DFT results

Within transition-state theory on HSE06-D3(BJ)//r2SCAN+rVV10, the reaction O-H* + GeCl4 + H2O → O-GeCl3* + HCl + H2O (first ligand exchange) on α-cristobalite SiO2(101) with 4.9 single silanols per nm² (1.63 nm² cell) (remark: r2SCAN+rVV10 missed its lab check on barriers; a higher saddle may lie on the way; a lower path may exist; the products lie above the transition state) is found to have a log10 of the rate constant of crossing the barrier in s⁻¹ (from the adsorbed state, 100 °C) of 2.6, a log10 of the rate constant of crossing the barrier in s⁻¹ (from the adsorbed state, 200 °C) of 4.4, a log10 of the rate constant of crossing the barrier in s⁻¹ (from the adsorbed state, 300 °C) of 5.6 and a log10 of the rate constant of crossing the barrier in s⁻¹ (from the adsorbed state, 400 °C) of 6.4.